DFT-PBEsol gives In2P3 (space group C2/m, #12) a formation energy from the elements of 0.09 eV per atom.

In the lab, AuZn (Pm-3m) shows a formation enthalpy of -46.1 kJ/mol (298 K). vdW-DF-cx predicts that B2 AuZn (space group Pm-3m, #221) has a formation energy from the elements of -0.24 eV per atom.

DFT-PBE gives ErNi9P5 (space group P6_3/mmc, #194) a formation energy from the elements of -0.62 eV per atom.

optB88-vdW predicts that Zr2TiS3Se3 (space group P3m1) has a formation energy from the elements of -1.55 eV per atom.

rSCAN predicts that ZrTi3O8 (space group Pm) (remark: doubtful: it includes the strain energy of another functional's geometry) has a formation energy from the elements of -3.35 eV per atom.

MACE-MPA-0 (machine-learned potential) gives TiYTa2O8 (space group C2, #5) a formation energy from the elements of -3.14 eV per atom.

MACE-MPA-0 (machine-learned potential) predicts that Ta3Nb3C2N4 (space group P-3m1) has a formation energy from the elements of -0.81 eV per atom.

DFT-PBE predicts that VGeSi (space group I4mm) has a formation energy from the elements of -0.24 eV per atom.

DFT-r2SCAN gives Co4NiSi10 (space group I4/mmm, #139) (remark: doubtful: it includes the strain energy of another functional's geometry) a formation energy from the elements of -0.43 eV per atom.

DFT (LDA) gives Pd5NiTe6 (space group P-3m1, #164) a formation energy from the elements of -0.35 eV per atom.

DFT-r2SCAN predicts that GaVSe4 (space group Cmmm) (remark: doubtful: it includes the strain energy of another functional's geometry) has a formation energy from the elements of -0.44 eV per atom.

MACE-MPA-0+D3(BJ) (machine-learned potential) gives ordered InP0.4As0.6 (space group R3m, #160) a formation energy from the elements of -0.18 eV per atom.

DFT-PBEsol predicts that Ta2Nb3C5 (space group C2/m) has a formation energy from the elements of -0.66 eV per atom.

PET-MAD-S 1.6 (machine-learned potential) predicts that InB5P6 (space group Amm2, #38) (remark: doubtful: it includes the strain energy of another functional's geometry) has a formation energy from the elements of 0.21 eV per atom.

LAK predicts that Ge3C5 (space group P-43m, #215) has a formation energy from the elements of 0.73 eV per atom.

PET-MAD-S 1.6 (machine-learned potential) predicts that Ba3Al2Si2 (space group Immm, #71) has a formation energy from the elements of -0.47 eV per atom.

DFT-r2SCAN gives Mg3RuC4 (space group Immm, #71) a formation energy from the elements of 0.10 eV per atom.

DFT-PBEsol gives Na6S5O (space group P3, #143) a formation energy from the elements of -0.89 eV per atom.

DFT-PBEsol gives HfSnS4 (space group Pc) a formation energy from the elements of -0.89 eV per atom.

DFT-PBE predicts that ZrNb3O8 (space group C222, #21) (remark: doubtful: it includes the strain energy of another functional's geometry) has a formation energy from the elements of -2.60 eV per atom.

DFT-r2SCAN predicts that CaPbZr2O6 (space group Pmm2, #25) has a formation energy from the elements of -3.14 eV per atom.

DFT-PBEsol predicts that Co2GePd2Si5 (space group P4mm, #99) has a formation energy from the elements of -0.27 eV per atom.

MACE-MPA-0 (machine-learned potential) predicts that Pb2HfTiO6 (space group I4mm) has a formation energy from the elements of -2.59 eV per atom.

MACE-MPA-0 (machine-learned potential) predicts that PbSnCO (space group P3m1, #156) (remark: doubtful: it includes the strain energy of another functional's geometry) has a formation energy from the elements of 0.02 eV per atom.